First-principles data

formula; symmetry; system; method; remark; result
Mg2RhIn; Cmcm; -; SCAN+rVV10; -; density of states within about 0.4 eV of the Fermi energy 0.411 states/eV per atom
Cr4 Hf1 Nb1; #216; substitutional manganese impurity at the chromium site (Mn_{Cr}), 1 of 16 replaced; vdW-DF2; -; density of states within about 0.4 eV of the Fermi energy 0.979 states/eV per atom
ScRuSi; P-62m; Bi substituting for Si (9-fold site), 1 in 9; HSE03; -; density of states within about 0.4 eV of the Fermi energy 0.220 states/eV per atom
O8 Pb3 Sr1 Ti1 V1; #38; -; PBEsol; -; "density of states within about 0.4 eV of the Fermi energy 0.299 states/eV per atom; spin polarisation near the Fermi level 67.73 %; largest on-site spin moment 0.571 μ_B"
ScCu2Si2; I4/mmm; neutral Cu vacancy, 25-atom cell; LDA; -; density of states within about 0.4 eV of the Fermi energy 0.278 states/eV per atom
Rh4PtAl5; P4/mmm; neutral Rh vacancy (site 1 of 2), 40-atom cell; r2SCAN; -; density of states within about 0.4 eV of the Fermi energy 0.308 states/eV per atom
Ta1 W4; #87; neutral tantalum vacancy (V_{Ta}), 25 atoms per supercell; PBEsol; -; density of states within about 0.4 eV of the Fermi energy 0.554 states/eV per atom
Al6 Au1 Ba1; #123; neutral gold on the aluminum site (Au_{Al}) (5-fold site), 32 atoms per supercell; HSE06; -; density of states within about 0.4 eV of the Fermi energy 0.227 states/eV per atom
Cr2 La3 N6; #139; -; HSE06; -; "density of states within about 0.4 eV of the Fermi energy 0.286 states/eV per atom; spin polarisation near the Fermi level 91.77 %"
ZrPt8; C2/m; -; optPBE-vdW; -; density of states within about 0.4 eV of the Fermi energy 0.833 states/eV per atom
TiMo3S2Te6; Pm; -; rVV10; -; density of states within about 0.4 eV of the Fermi energy 0.411 states/eV per atom
Co2Ag3Cu3; C2/m; -; HSE12; -; "density of states within about 0.4 eV of the Fermi energy 0.222 states/eV per atom; spin polarisation near the Fermi level -8.86 %; largest on-site spin moment 1.986 μ_B"
indium; #229; -; PBEsol; doubtful; density of states within about 0.4 eV of the Fermi energy 0.554 states/eV per atom
Al1 V3; #123; -; AM05; -; density of states within about 0.4 eV of the Fermi energy 0.890 states/eV per atom
Al3 Co1 Cu1 Hf3 Rh1; #174; neutral copper on the hafnium site (Cu_{Hf}), 27 atoms per supercell; r²SCAN+SOC; -; density of states within about 0.4 eV of the Fermi energy 0.459 states/eV per atom
Bi2 Pd4 Sr1; #140; substitutional gold impurity at the palladium site (Au_{Pd}), dopant: Au, 6.25%; r2SCAN; -; density of states within about 0.4 eV of the Fermi energy 0.477 states/eV per atom
Hf1 Ni9 Si2; #123; -; r²SCAN+SOC; -; density of states within about 0.4 eV of the Fermi energy 0.558 states/eV per atom
delta′-niobium mononitride; #194; substitutional indium impurity at the niobium site (In_{Nb}), 1 of 18 replaced; PBEsol; -; density of states within about 0.4 eV of the Fermi energy 0.271 states/eV per atom
Au4 Bi1 In1 Sb2; #139; substitutional arsenic impurity at the bismuth site (As_{Bi}), 1 of 4 replaced; r²SCAN+SOC; -; density of states within about 0.4 eV of the Fermi energy 0.456 states/eV per atom
YCu2Zn3; P6/mmm; Ti substituting for Y, 1 in 6; HSE06; -; density of states within about 0.4 eV of the Fermi energy 0.396 states/eV per atom
Ba1 La1 Zn4; #191; substitutional calcium impurity at the barium site (Ca_{Ba}), dopant: Ca, 25%; WC; -; density of states within about 0.4 eV of the Fermi energy 0.720 states/eV per atom
Al3 Hf2 Pd1; #194; -; HSE06; -; density of states within about 0.4 eV of the Fermi energy 0.604 states/eV per atom
Sn1 Zr4; #74; -; LDA (VWN); -; density of states within about 0.4 eV of the Fermi energy 1.197 states/eV per atom
Al6 Ba2 Cu1 Pd1; #166; substitutional lanthanum impurity at the barium site (La_{Ba}), 1 of 8 replaced; r2SCAN; -; density of states within about 0.4 eV of the Fermi energy 0.297 states/eV per atom